GGA-PBE predicts that 4H-SZn (+0.8% (0001) biaxial strain) has a static dielectric constant of 9.5. Measurements on unstrained SZn (sphalerite, F-43m) find a static permittivity of 8.3 (at 10^12 Hz).